Simulation summary

Mo3Si in Pm-3n, Cd migration by the interstitial mechanism / r²SCAN (remark: not checked against measurements; a lower path may be missing) / migration barrier (in all three dimensions) 2.01 eV / solution energy at the highest saddle (against bulk Cd) 10.39 eV
gas-phase dissociative electron attachment e⁻ + Y(NMe2)2(OH) → Y(NMe2)(OH) + NMe2⁻ / PBE0-D3(BJ)//ωB97X-D3(BJ) (remark: not checked against measurements) / thermochemical threshold energy at 0 K 2.95 eV
single Cl atom inserted into amorphous Ta₅₀Si₂₀N₃₀, in one cell, at the highest saddle of the easiest endless path, with nearby atoms Ta 2.50, Si 2.54, Ta 2.54, N 2.56, Si 2.60, Ta 2.62, N 2.65 Å away / r²SCAN (remark: a learned potential made the glass) / Bader charge of Cl -0.77 e / rough partial volume of Cl 23.5 Å³ / largest displacement of a host atom (one of Si) 1.47 Å
calcium and tin co-doped GaN, rocksalt phase, at 25% and 25% of the cation sites, respectively, no applied stress, one SQS realization with cell contents Ga₂₄Ca₁₂Sn₁₂N₄₈ / r2SCAN+rVV10 / volume per cation site 23.33 Å³